Computed values

Crystal, Space group, System, Functional, ΔE vs. the undeformed cell [meV/atom], "Average in-plane normal stress (+ tensile, − compressive) [GPa]"
BeZnS2, R3m, -0.8% biaxial strain in the (0001) plane, MS2, 1.723, -1.674